DFT results

Mg2ZrTiS6 (R3)
functional: PBE
theoretical VBM–CBM gap: 1.10 eV